Relaxed structures from a DFT study of the gas-phase ligand exchange SiH2(OCH3)2 + AlH3 → SiH3OCH3 + AlH2(CH3O)

They can include metastable forms and fragments. Learned potentials proposed many of the starting structures.

The products' complex (1 Al, 2 C, 11 H, 2 O and 1 Si atoms, singlet), relaxed in ωB97X-D3(BJ):
17
pbc="F F F"
C 1.376 -0.083 -2.129
H 2.023 0.805 -2.114
H 0.705 -0.035 -3
H 1.993 -0.992 -2.181
O 0.596 -0.114 -0.934
Si 0.6 1.113 0.357
H 1.34 0.908 1.631
H 1.613 1.932 -0.407
O -0.638 -0.274 0.978
C -1.452 -0.026 2.104
H -2.318 0.601 1.833
H -1.811 -0.977 2.527
H -0.86 0.497 2.873
Al -0.674 -1.383 -0.434
H 0.013 -2.796 -0.2
H -1.978 -1.258 -1.335
H -0.528 2.082 0.431

The reactants' complex (1 Al, 2 C, 11 H, 2 O and 1 Si atoms, singlet), relaxed in ωB97X-D3(BJ):
17
pbc="F F F"
C -2.202 0.301 -1.057
H -3.282 0.492 -0.987
H -1.985 -0.23 -1.997
H -1.66 1.26 -1.06
O -1.821 -0.48 0.075
Si -0.464 -1.35 0.228
H -0.139 -2.154 -0.961
H -0.6 -2.132 1.474
O 0.884 -0.356 0.494
C 1.165 0.158 1.815
H 1.03 -0.643 2.555
H 0.496 1.002 2.032
H 2.209 0.499 1.821
Al 1.544 0.787 -0.959
H 0.961 2.203 -0.481
H 3.124 0.579 -0.85
H 0.742 0.066 -2.144
